Computed values

Calculations on substitutional Sn on the P site (Sn_P) in Sr₂P₂O₇ in C2/m (dopant: Sn, 16.7%) with GGA-PBEsol yield a total magnetization of the cell of 1 μ_B and a largest atomic spin magnetic moment of 0.294 μ_B.
With DD-RSH-CAM, we obtain for Sr substituting for Ta in Ba2LaTaO6 in R-3 (1 in 4) a total magnetization of the cell of 3 μ_B and a largest atomic spin magnetic moment of 0.504 μ_B.
With mBEEF, we obtain for substitutional Ge on the P site (Ge_P) in MgP₂H₁₀O₁₀ in P1̄ (site fraction 1/4) a total magnetization of the cell of 1 μ_B and a largest atomic spin magnetic moment of 0.110 μ_B.
Calculations on a neutral missing Si atom (v_Si) (site 2 of 2) in NpSi₃ in P4/mmm (32-atom host supercell) with MS1 (remark: doubtful) yield a total magnetization of the cell of 1.571 μ_B.
With BEEF-vdW, we obtain for substitutional S on the O site (S_O) (4-fold site) in BaCoSe₂O₈ in R3̄ (site fraction 1/24) a total magnetization of the cell of 9 μ_B and a largest atomic spin magnetic moment of 2.628 μ_B.
Calculations on substitutional Ca on the Rb site (Ca_Rb) in RbKS in Pnma (site fraction 1/8) with GGA-PBEsol yield a total magnetization of the cell of 0.926 μ_B and a largest atomic spin magnetic moment of 0.107 μ_B.
Calculations on a neutral missing K atom (v_K) in KBe₄As₃ in P4/mmm (32-atom host supercell) with HSE12s (remark: doubtful) yield a total magnetization of the cell of 0.000 μ_B and a largest atomic spin magnetic moment of 0.000 μ_B.
With GAM, we obtain for substitutional As on the Hg site (As_Hg) in stannite Cu₂HgGeS₄ (site fraction 1/4) (remark: doubtful) a total magnetization of the cell of 0.184 μ_B and a largest atomic spin magnetic moment of 0.050 μ_B.
Calculations on substitutional Hf on the Mn site (Hf_Mn) (next to 4 Co and 4 Mn) in Mn₂CoAl in F4̄3m (site fraction 1/16) with GGA-PBEsol (remark: doubtful) yield a total magnetization of the cell of 13.09 μ_B and a largest atomic spin magnetic moment of 2.490 μ_B.
With vdW-DF2, we obtain for a neutral Cl vacancy (site 1 of 3) in Sr6CSeCl6 in P4/mmm (28-atom cell) (remark: doubtful: the moment doesn't fit the electron count, so bands are partly filled on this k-mesh) a total magnetization of the cell of 1.122 μ_B and a largest atomic spin magnetic moment of 0.062 μ_B.
Calculations on Mo substituting for Sc in delafossite ScCuO2 in R-3m (1 in 7) with MGGAC (remark: doubtful) yield a total magnetization of the cell of 3 μ_B and a largest atomic spin magnetic moment of 2.461 μ_B.
With GGA-PBEsol, we obtain for P substituting for Se in AgAlSSe in I212121 (1 in 8) a total magnetization of the cell of 1 μ_B and a largest atomic spin magnetic moment of 0.228 μ_B.
Calculations on the neutral Hg self-interstitial (Hgᵢ) in CdHg₄Zn₃Te₈ in Cmm2 (32-atom host supercell) with r²SCAN+D3(BJ) (remark: doubtful) yield a total magnetization of the cell of 0.116 μ_B and a largest atomic spin magnetic moment of 0.033 μ_B.
With mBEEF, we obtain for substitutional Ga on the Pt site (Ga_Pt) in CrPtPd₆ in P4/mmm (site fraction 1/4) (remark: doubtful) a total magnetization of the cell of 9.749 μ_B.
With HSE06 hybrid DFT, we obtain for a neutral Ge vacancy (next to 4 Ge) in Ge2Si in P31m (36-atom cell) (remark: doubtful) a total magnetization of the cell of 0.000 μ_B.
With GGA-PBEsol, we obtain for substitutional C on the P site (C_P) (site 1 of 2) in Al₅P₂As₂Sb in R3m (site fraction 1/8) (remark: doubtful: the moment doesn't fit the electron count, so bands are partly filled on this k-mesh) a total magnetization of the cell of 0.556 μ_B and a largest atomic spin magnetic moment of 0.060 μ_B.